{"formula": "splitting of CH3NC(CH2)NCH2* into CH3NC(CH2)N* and CH2* on the NiSi2(111) surface with silicon as the outermost layer", "xc": "rev-vdW-DF2", "remark": "this method missed its lab check", "forward barrier Ea,fwd, referenced to the adsorbed reactant [eV]": 1.03}
{"formula": "gaseous NbO(OH)⁻", "case": "quartet, anion of: hydroxooxoniobium", "xc": "ωB97M-V//ωB97X-D3(BJ)", "remark": "the doublet is spin-contaminated, so the true gap may differ much; a ground state's spin is unsure", "electronic energy of the doublet relative to the quartet [eV]": 0.08}
{"formula": "(2×1)-O/Mo(110) with 1/2 ML of O at 3-fold sites", "case": "reaction SiMe3(NMe2) → SiMe3* + NMe2* (dissociative adsorption), A = 1.12 nm² per surface cell", "xc": "r²SCAN+rVV10", "remark": "this method missed its lab check on barriers", "activation barrier from the adsorbed state [eV]": 0.52, "energy of the transition state above the separated reactants [eV]": -0.35, "barrier for the reverse reaction [eV]": 1.35, "energetic span of the reaction path (largest rise from any state to a later one) [eV]": 0.52}
{"formula": "θ-copper dialuminide", "xc": "r²SCAN + Boltzmann transport with electron-phonon scattering", "remark": "this method missed its lab check on Hall coefficients for a constant mean free path", "ordinary RH at 295 K (H ∥ a, low-field limit, negative if electron-like) [×10⁻¹⁰ m³/C]": 0.708, "ordinary part of the weak-field Hall coefficient at 295 K for H//c (RH < 0 if electron-like) [×10⁻¹⁰ m³/C]": -0.450, "orientation-averaged normal Hall coefficient at 295 K (low field, negative for n-type conduction) [×10⁻¹⁰ m³/C]": 0.322, "Hall mobility μH limited by electron-phonon scattering (T = 295 K, from orientationally averaged quantities) [cm² V⁻¹ s⁻¹]": 5.9}
{"formula": "anatase-phase TiO2 with 1 Mg substituted for Ti and 1 O atom removed in a cell of 8 formula units", "case": "lowest-energy configuration found, zero stress, space group Cm, ideal anatase axes with a ≤ b", "xc": "DFT (PBEsol)", "remark": "not checked against measurements; the anatase cell is probably only metastable", "unit-cell edge length a [angstrom]": 3.729, "lattice constant b [angstrom]": 3.878, "c [angstrom]": 9.826, "Vf.u. [Å³]": 35.51, "max. cell-angle deviation from 90° [deg]": 1.6}
{"formula": "a-Al2O3 (7.2 OH/nm²)", "case": "reaction O-H* + ZnEt2 → O-ZnEt* + C2H6 (ZnEt2 = diethylzinc), A = 1.11 nm² per cell", "xc": "r²SCAN+rVV10", "remark": "one patch of a glass that a learned potential made; the slab has a lower form", "dTS(H–C) of the bond formed in the reaction [angstrom]": 1.48, "dTS(Zn–O) of the bond formed in the reaction [angstrom]": 2.74, "dTS(O–H) of the bond cleaved in the reaction [angstrom]": 1.21, "dTS(Zn–C) of the bond cleaved in the reaction [angstrom]": 2.09, "lower limit on the imaginary-mode wavenumber at the TS [1/cm]": 984, "zero-point energy correction to the transition-state energy relative to the separated reactants [eV]": -0.07}
{"formula": "boron at the coincidence-lattice interface between Ru(0001) and the N-terminated (0001) face of WC-type TaN", "case": "Γ = 1/1.01 atoms/nm², 16:13 interface supercell, twisted by 13.9°, TaN lattice strained 2.2% and 2.2%", "xc": "RPBE", "remark": "not checked against measurements; an idealized interface, with no sites tried inside the TaN", "ΔE_seg for the lowest-energy segregation site, bulk Ru interstitial reference (negative = attractive) [eV]": -0.62}
{"formula": "the aqueous cleavage of the Si-O bond of Si(NH2)2(OH)-OSiH3 (a cluster model of silicon oxynitride) by water", "case": "3 further explicit waters, in pure water, associative path", "xc": "ωB97M-V/SMD//B3LYP-D4", "remark": "this method missed its lab check", "relative free energy ΔG of the adduct INT3 at 25 °C with the separated reactants as reference [kJ mol⁻¹]": -26.0, "free energy of the Si–O bond-breaking transition state TS4 relative to the isolated reactants at 25 °C [kJ mol⁻¹]": 32.8, "relative free energy of the product complex (PC) at 25 °C, with the sum of the isolated reactants set to zero [kJ mol⁻¹]": -17.1}
{"formula": "(10-10) surface of AlN with one NH2 group bound to each outermost aluminum atom and one hydrogen atom to each outermost nitrogen atom", "case": "surface N atom (bonded to 2 H and Al, and to Al of the adsorbate; donating 2 H bonds to N; level with the adsorbate-free surface's top heavy atom) beside the adsorbed product of the step N-H* + AlCl3 → N-AlCl2* + HCl, θ = 1.08 nm⁻²", "xc": "r²SCAN on r²SCAN+rVV10 geometries", "remark": "the product may have lower forms", "ground-state Bader charge of N [e]": -1.76, "final-state partial charge on N from Bader analysis, including the charge of the core hole [e]": -1.51}
{"formula": "EtCp adsorbed on Ni/Si-terminated NiSi(111)", "xc": "r²SCAN+rVV10//rev-vdW-DF2", "remark": "the same calculation in rev-vdW-DF2 missed its lab check", "energy of formation from CH4(g) and H2(g) [eV]": 5.80}
{"formula": "dititanium nitride", "sg": "P4_2/mnm", "case": "interstitial carbon (C_i), other low-energy position, C in place of a host N pushed off-site, C neighbors Ti ×6 and N ×1, C offset 0.13 Å from the nearest regular N lattice site", "xc": "RPBE on rescaled r²SCAN geometries", "remark": "not checked against measurements; the lowest interstitial has a host atom off its site, which may take a high barrier to reach", "relative energy (above r2SCAN's most stable site, which has C next to 6 Ti, host N displaced off the lattice sites; without zero-point energy) [eV]": 0.05}
{"formula": "the Σ21 (4-21)[11-2] symmetric tilt grain boundary in fcc Au", "xc": "LAK + Landauer transport", "remark": "the same calculation in r2SCAN missed its lab check", "resistance-area product [fΩ m²]": 0.237, "mean electron reflectance [%]": 17.3, "Landauer conductance per unit cross-sectional area [×10¹⁵ S/m²]": 0.7310}
{"formula": "densified amorphous SiO2", "case": "one CO2 molecule, at one cell's lowest site, centred 2.66 Å from the nearest atom of the undisturbed glass, closest contact C to O 2.73 Å", "xc": "PBE0-D3(BJ) on r²SCAN+rVV10 geometries", "remark": "not checked against measurements; the glass is a bond-switching model", "solution energy E_sol (gas-phase reference, negative = bound) [eV]": -0.18}
{"formula": "hydroxylated monoclinic ZrO2(-111), with 4.5 bridging OH per nm²", "case": "tricarbonyl(trimethylenemethane)ruthenium adsorbed on a full inhibitor layer of butanethiol (bound by BuSH + OH* → C4H9S* + H2O; 3.0 per nm²), less one molecule per cell,, 1.33 nm² cell", "xc": "ωB97M-V//r²SCAN+rVV10", "remark": "not checked against measurements", "molecular adsorption energy, E(surface + molecule) − E(surface) − E(molecule) [eV]": -1.06}
{"formula": "gas-phase formation of Ga(SiCl3)(CH3)2 and CH4 from Ga(CH3)3 and SiHCl3 by silylation", "xc": "ωB97X-D3(BJ)", "reaction entropy ΔSr (298 K, 1 bar) [J/(mol K)]": -10.3, "ZPE contribution to the enthalpy of reaction [kJ mol⁻¹]": 3.6}
{"formula": "C54 TiSi2", "sg": "Fddd", "case": "Pd on Ti's site", "xc": "r2SCAN meta-GGA", "remark": "not checked against measurements", "relaxation volume [Å³]": -0.5, "dE_f/dε for biaxial strain in the (001) plane, tension positive [meV/%]": 12, "slope of defect formation energy vs. axial tensile strain, uniaxial stress in the [100] direction [meV/%]": 33}
{"formula": "Ir", "sg": "Fm-3m", "case": "free-standing 0.67 nm thick (111) film, 3 atomic layers, with 7.8 F atoms/nm² adsorbed in an ordered layer on the top face", "xc": "PBEsol + non-self-consistent spin-orbit coupling on rescaled r²SCAN geometries", "DOS(EF) normalised by the number of atoms in the conductor [states/(eV atom)]": 1.17}
{"formula": "CH3C(N)NH* dissociation to CH3C(N)N* + H* on the CoAl(110) surface exposing both Al and Co", "xc": "rev-vdW-DF2", "remark": "this method missed its lab check", "forward barrier Ea,fwd, referenced to the adsorbed reactant [eV]": 0.93}
{"formula": "amorphous indium gallium zinc oxide with an atomic ratio of In:Ga:Zn = 1:2:1", "case": "36 Ga atoms, pristine, quenched model 3", "xc": "HSE06 on r²SCAN geometries", "remark": "such values missed their lab check; a learned potential made the glass", "all-site mean magnitude of C_Q (eQV_zz/h) for ⁷¹Ga [MHz]": 18.0, "magnitude of the ⁷¹Ga quadrupole coupling constant C_Q averaged over the 24 atoms with 4 O nearest neighbors [MHz]": 17.9, "magnitude of the ⁷¹Ga quadrupole coupling constant C_Q averaged over the 11 atoms with 5 O nearest neighbors [MHz]": 18.2}
{"formula": "zinc-blende Ge0.5Si0.5", "case": "interstitial phosphorus (P_i), ordered host, 1×10²⁰ defects per cm³ in charge state +1, excluding free-carrier scattering", "xc": "r²SCAN + T-matrix and Boltzmann transport", "remark": "this method missed its lab check on dopants that give free carriers; the real, disordered material conducts heat much less well; rough, as an atom is too loosely held to be harmonic", "mode-averaged phonon-defect scattering rate at ν = 0.5 THz [ns⁻¹]": 0.0065, "mode-averaged phonon-defect scattering rate at ν = 1 THz [ns⁻¹]": 0.16, "mode-averaged phonon-defect scattering rate at ν = 1.5 THz [ns⁻¹]": 120, "mode-averaged phonon-defect scattering rate at ν = 2 THz [ns⁻¹]": 9.3, "mode-averaged phonon-defect scattering rate at ν = 3 THz [ns⁻¹]": 69, "mode-averaged phonon-defect scattering rate at ν = 4 THz [ns⁻¹]": 110}
{"formula": "bulk SnO2 (P42/mnm) in which Si substitutes for 6.25 mol% of the Sn (dopant density 1.7×10²¹ cm⁻³)", "case": "non-SOC calculation, ordered array of neutral impurities, host at its undoped r2SCAN lattice constants", "xc": "LAK on r²SCAN geometries", "remark": "not checked against measurements", "zone-folding-corrected conduction-band group velocity relative to the undoped band's, at the Fermi level that one electron per dopant would give": 0.99, "unfolded CB spectral weight at EF assuming 1 e⁻ per dopant [%]": 97, "fraction of conduction-band weight on silicon at the level one electron per dopant would fill to [%]": 1.3, "CB weight on replaced host atom (undoped, at EF for n = N_dopant) [%]": 3.4}
{"formula": "held-flat layered hexagonal Al0.83Sc0.17N with O on the anion sublattice (12.5% of sites) and compensating vacancies on the cation sublattice (4.17% of sites)", "case": "zero pressure, one Al38Sc8N42O6 SQS", "xc": "DFT-LDA", "remark": "not checked against measurements", "unit-cell edge length a [angstrom]": 3.345, "lattice parameter c [angstrom]": 4.148}
{"formula": "gaseous Ti(vinyl)(OMe)3", "case": "name: trimethoxo(vinyl)titanium", "xc": "ωB97M-V//ωB97X-D3(BJ)", "contribution of carbon 2p atomic orbitals to the molecular orbital that loses an electron on vertical ionization [%]": 77, "contribution of oxygen 2p atomic orbitals to the molecular orbital that loses an electron on vertical ionization [%]": 6, "contribution of hydrogen 1s atomic orbitals to the molecular orbital that loses an electron on vertical ionization [%]": 6, "contribution of titanium 3d atomic orbitals to the molecular orbital that loses an electron on vertical ionization [%]": 5, "√⟨r²⟩ of the orbital emptied upon vertical ionization [angstrom]": 1.6}
{"formula": "Si(100)-(2×1), with one NH2 and one H on each dimer, and every NH2 on the same side of the row", "case": "band of the rock of NH2 bonded to Si (4 modes per cell), 1.2 nm² cell", "xc": "r²SCAN+rVV10", "ω_harm (intensity-weighted mean) [1/cm]": 862, "harmonic frequency ω of the deuterated analog (D for H) [1/cm]": 655}